When tetragonal BaPt$_{2}$As (space group I$\bar{4}$2d) is calculated with DFT-PBEsol, the E$_{form}$ is -0.71 eV/atom. When orthorhombic Cs$_{8}$AgAuBr$_{6}$ (space group Immm) is calculated with DFT-r2SCAN, the E$_{form}$ is -1.60 eV/atom. We ran DFT-r2SCAN on tetragonal Mn$_{3}$Pd$_{4}$In (space group I4/mmm) (remark: not the ground state) and found that its E$_{form}$ is -0.53 eV/atom. When BaCaMg4P4 (space group Cmme) is calculated with DFT-r2SCAN, the E$_{form}$ is -0.99 eV/atom. When trigonal InB$_{5}$AsSb$_{5}$ (space group P3m1) is calculated with OFR2, the E$_{form}$ is 0.26 eV/atom. When alpha-krypton difluoride (space group I4/mmm) is calculated with HSE06+D3(BJ) (remark: doubtful: it includes the strain energy of another functional's geometry), the E$_{form}$ is 0.02 eV/atom. In experiments on KrF2 (solid), the formation enthalpy is 20 kJ/mol (298 K). When trigonal GeSb$_{4}$STe$_{6}$ (space group P$\bar{3}$m1) is calculated with TPSS (remark: doubtful: it includes the strain energy of another functional's geometry), the E$_{form}$ is -0.14 eV/atom. We ran TM on cubic Ta$_{3}$VC$_{4}$ (space group Pm$\bar{3}$m) and found that its E$_{form}$ is -0.63 eV/atom. When triclinic NiTa$_{2}$F$_{12}$ (space group P$\bar{1}$) is calculated with rVV10, the E$_{form}$ is -3.06 eV/atom. When tetragonal Zr$_{3}$Sb$_{4}$ (space group I4/mmm) is calculated with DFT-HSE06 (remark: doubtful: it includes the strain energy of another functional's geometry), the E$_{form}$ is -0.67 eV/atom. When Co2MnAl4 (space group I4mm) is calculated with r²SCAN+rVV10 (remark: not the ground state; doubtful: it includes the strain energy of another functional's geometry), the E$_{form}$ is -0.13 eV/atom. We ran DFT-PBEsol on triclinic Li$_{2}$HgSiSeTe$_{3}$ (space group P1) and found that its E$_{form}$ is -0.43 eV/atom.